{"formula": "NbTa3C4", "sg": "Pmmm, No. 47", "case": "ε_[001] = +1.5%, uniaxial", "xc": "LAK", "remark": "doubtful: the k-mesh, or the interpolation on it, may be too coarse", "electronic density of states near the Fermi level (within about 0.2 eV) [states/eV per atom]": 0.296}
{"formula": "Nb", "sg": "Fm-3m, No. 225", "xc": "PBEsol", "electronic density of states near the Fermi level (within about 0.2 eV) [states/eV per atom]": 1.505, "average vF [10⁵ m/s]": 5.094}
{"formula": "CdAg2Au", "sg": "Fm-3m, No. 225", "xc": "PBEsol", "electronic density of states near the Fermi level (within about 0.2 eV) [states/eV per atom]": 0.274, "average vF [10⁵ m/s]": 13.58, "single-crystal elastic constant C11 [GPa]": 112.9, "single-crystal elastic constant C12 [GPa]": 123.2, "single-crystal elastic constant C44 [GPa]": 64.02}
{"formula": "PtPdTe2", "sg": "R3m, No. 160", "xc": "optB88-vdW", "electronic density of states near the Fermi level (within about 0.2 eV) [states/eV per atom]": 0.552, "average vF [10⁵ m/s]": 6.821}
{"formula": "Ag2Mg", "sg": "Immm, No. 71", "xc": "WC", "electronic density of states near the Fermi level (within about 0.2 eV) [states/eV per atom]": 0.293, "average vF [10⁵ m/s]": 12.31}
{"formula": "Ta3Hf2C5", "sg": "C2/m, No. 12", "xc": "AM05", "electronic density of states near the Fermi level (within about 0.2 eV) [states/eV per atom]": 0.267}
{"formula": "TiSnS2Se2", "case": "sheet", "xc": "LDA (VWN)", "electronic density of states near the Fermi level (within about 0.2 eV) [states/eV per atom]": 0.175}
{"formula": "WC-type TaN", "xc": "TPSS", "electronic density of states near the Fermi level (within about 0.2 eV) [states/eV per atom]": 0.034}
{"formula": "GaTa2Sc2As", "sg": "F222, No. 22", "xc": "LDA", "remark": "doubtful", "electronic density of states near the Fermi level (within about 0.2 eV) [states/eV per atom]": 0.416}
{"formula": "Ni2Pt5CoFe2", "sg": "P4mm, No. 99", "case": "+1% biaxial (100) strain at constant perpendicular cell length", "xc": "PBE", "electronic density of states near the Fermi level (within about 0.2 eV) [states/eV per atom]": 1.097, "spin polarisation near the Fermi level [%]": -53.16, "maximum spin magnetic moment on a single atom [μB]": 3.000, "total energy per atom referenced to zero strain [meV atom⁻¹]": 3.895, "mean in-plane stress σ∥ (positive = tensile) [GPa]": 4.611}
{"formula": "Mo2WZrN4", "sg": "P-3m1, No. 164", "case": "+2.4% biaxial strain parallel to (0001)", "xc": "PBEsol", "electronic density of states near the Fermi level (within about 0.2 eV) [states/eV per atom]": 0.422}
{"formula": "Pb2ZnMg2", "sg": "P2/c, No. 13", "case": "using the Mg2ZnSn2 cell parameters", "xc": "PBEsol", "remark": "doubtful", "electronic density of states near the Fermi level (within about 0.2 eV) [states/eV per atom]": 0.432}